Computed values

With TASK on r2SCAN geometries, we obtain for AlAs (space group F-43m) doped with Ge to 1.4×10²¹ cm⁻³ (6.25% substitution of Al) (non-SOC calculation, ordered array of neutral impurities, host at its undoped r2SCAN lattice constants) (remark: not checked against measurements) a calculated mean energy of the majority-spin Ge s level in the gap (above the valence band edge) of 1.98 eV, a calculated bottom of the majority-spin Ge s level in the gap (above the valence band edge) of 1.75 eV, a calculated top of the majority-spin Ge s level in the gap (above the valence band edge) of 2.08 eV, a filling of the majority-spin Ge s level in the gap of 98 % and a share on Ge of the majority-spin Ge s level in the gap of 31 %.